Calculated properties

ScTi5Co6(001) (Immm, #71), 18.9 Å film | r2SCAN meta-GGA (remark: doubtful) | total magnetic moment per atom 0.28 μB per atom
Ta2MoO6 (P4_2/mnm, #136) | PET-MAD-S 1.6 (machine-learned potential) | V/N 11.5 Å³ per atom
InRhF6 (R-3), Ni substituting for Rh, 1 in 4 | AM05 | highest spin moment of any atom 1.839 μB
HfTi2C(100) (Cmmm, #65), 4.6 Å film | mBEEF | DOS within ~0.2 eV of EF 1.173 states/eV per atom
AlB2-type MoB2, Al_B defect, 1 in 16 | r2SCAN meta-GGA | a-axis lattice constant 3.129 Å | cell parameter along the c axis 3.259 Å | mean dopant-site bond length (CN = 3) 2.009 Å | per-atom volume change ΔV/V0 5.208 %
Pd8Au2Te (C2/m, #12) | r²SCAN+SOC | DOS within ~0.4 eV of EF 0.790 states/eV per atom
ScIn3GaN5(100) (Imm2, #44), 5.2 Å film | r²SCAN+D3(BJ)-ATM (remark: doubtful: the cells may differ in a second way, such as a distortion that only some of them made, so their differences needn't come from the stated change) | CBM depth below vacuum 4.39 eV
In5P4As (R-3m), (11-20) surface, 3.9 Å film | r2SCAN meta-GGA | average nearest-neighbor distance ⟨dNN⟩ 2.526 Å | separation of the film's two opposite outermost atomic planes 2.485 Å | shortest interatomic distance d_min 2.514 Å
TaS2 (R-3m, #166), Nb_Ta defect, 1 in 8 | DFT-LDA (remark: doubtful: it includes the strain energy of another functional's geometry) | ΔE_sub -0.05 eV
CsVN2 (Fd-3m, #227), Cs_i^0 defect, 32-atom cell, from the pure elements | mBEEF (remark: doubtful: it includes the strain energy of another functional's geometry) | formation energy 6.35 eV
HfZrV4 (F-43m, #216), Na_Hf defect, 1 in 4 | HSE06 hybrid DFT | DOS within ~0.4 eV of EF 0.941 states/eV per atom
Sr2Mg6Zn3 (P31m, #157), V_Sr^0 defect, 33-atom cell, from the pure elements | SOGGA (remark: doubtful: it includes the strain energy of another functional's geometry) | formation energy 2.80 eV
Sn3As2S6 (P-3) | HISS | calculated lowest direct band-gap energy E_dir 1.582 eV | hole eff. mass (directional harmonic avg.) 0.233 mₑ
Au2Cu3InSn6 (R-3, #148), V_Cu^0 defect (next to 1 Au, 1 In and 6 Sn), 24-atom cell | rev-vdW-DF2 | DOS within ~0.4 eV of EF 0.396 states/eV per atom
In2CrMnO6 (P1, #1), S_O defect (site 4 of 6), 1 in 18 | r²SCAN+rVV10 | total magnetic moment per cell 21 μB | highest spin moment of any atom 3.516 μB
Y2GaSi2 (Immm), (100) surface, 4.0 Å film | r2SCAN meta-GGA | DOS within ~0.2 eV of EF 0.535 states/eV per atom
AgIn3Sb2Te2 (P-4m2) | optB88-vdW | calculated E_LUMO − E_HOMO 0.000 eV
Sr2PtI (P2_1/m, #11), V_I^0 defect, 32-atom cell, from the pure elements | r2SCAN meta-GGA | formation energy 3.61 eV
Zr4Co7Ge6 (Im-3m, #229), Ge_Co^0 defect (6-fold site), 34-atom cell | DFT (PBEsol) | DOS within ~0.4 eV of EF 0.720 states/eV per atom
Ba2P7Br (P2_1/m, #11), P_i^0 defect, 40-atom cell, from the pure elements | r2SCAN meta-GGA | formation energy 1.99 eV
Ga6N2PAs3 (P1, #1), O_N defect (site 2 of 2), 1 in 4 | DFT (PBEsol) | DOS within ~0.4 eV of EF 0.117 states/eV per atom
MgAu5Al (P4/mmm, #123), In_Au defect (12-fold site), 1 in 20 | r2SCAN meta-GGA | a-axis lattice constant 4.285 Å | cell parameter along the c axis 6.858 Å | mean dopant-site bond length (CN = 12) 2.975 Å | per-atom volume change ΔV/V0 1.143 %
FeSi-type RuGe, Ti_Ru defect, 1 in 16 | r²SCAN+rVV10 | ΔE_sub -0.70 eV
rock-salt PbS, Se_S defect, 6.25% Se | HSE06 hybrid DFT | a-axis lattice constant 5.987 Å | mean dopant-site bond length (CN = 6) 3.038 Å | per-atom volume change ΔV/V0 0.936 %